Computed values

Y5AlGe2 (Cmcm) by r2SCAN, from the Fermi surface => average Drude plasma frequency 0.98 eV
KCu6S2 (I4/mmm) by r2SCAN+rVV10, from the Fermi surface => average Drude plasma frequency 3.10 eV
Ca3P (Pnma) by r2SCAN, from the Fermi surface => average Drude plasma frequency 1.03 eV
ScHfI6 (R3) by r2SCAN+rVV10, from the Fermi surface => average Drude plasma frequency 0.98 eV
Sc2Mo2AlC2N (P6_3/mmc) by r2SCAN, from the Fermi surface => average Drude plasma frequency 1.43 eV
Heusler Co2TiAl (Fm-3m) by r2SCAN, from the Fermi surface => average Drude plasma frequency 3.93 eV
Ir2NbGa (I4/mmm) by r2SCAN, from the Fermi surface => average Drude plasma frequency 3.40 eV
Ca2Si2I (R-3m) by r2SCAN+rVV10, from the Fermi surface => average Drude plasma frequency 4.18 eV
YZrGe2 (Amm2) by PBE, from the Fermi surface => average Drude plasma frequency 3.28 eV
Nb4CuGe3 (I4/mcm) by r2SCAN, from the Fermi surface => average Drude plasma frequency 2.71 eV
La2C2I (P-1) by r2SCAN, from the Fermi surface => average Drude plasma frequency 3.21 eV
OsBe2Si (F-43m) by a sum over the Fermi surface (r2SCAN on HSE06's structure, without spin-orbit coupling) => average Drude plasma frequency 6.75 eV, minimum directional plasma frequency 6.75 eV, largest plasma energy ħω_p along any direction 6.75 eV, root-mean-square band velocity at E_F 6.90 10⁵ m/s, ρ × λ 8.0 10⁻¹⁶ Ω m², ρ_0λ along the optimal transport axis 8.0 10⁻¹⁶ Ω m²